Formula & System & Theory & Remark & Result \\
\hline
CdTe (space group F-43m) doped with 9.0×10²⁰ cm⁻³ Cu occupying 6.25% of the Cd sublattice & periodic dopant array, charge state q = 0, cell fixed to the undoped r2SCAN+rVV10 lattice, no SOC & LAK on r2SCAN geometries & the same calculation in HSE06 missed its lab check & Burstein–Moss shift ΔE_BM (undoped host, rigid bands, same hole concentration) 0.373 eV; optical m* (undoped host, RBA, same hole density p) 0.643 m_e; unscreened Drude plasma frequency of the pure host with equivalent rigid-band hole doping 1.39 eV \\
Ru(cod)(CO)3 adsorbed on Ru(0001) precovered with 7.5 O per nm² & 1.59 nm² cell, cod: 1,5-cyclooctadiene & RPBE//rev-vdW-DF2 & the same calculation in rev-vdW-DF2 missed its lab check on clean surfaces; a ligand is bound by another atom than usual & energy of adsorption (negative = exothermic) -0.12 eV; shift in adsorption energy vs. the clean surface (positive if weaker) 1.22 eV \\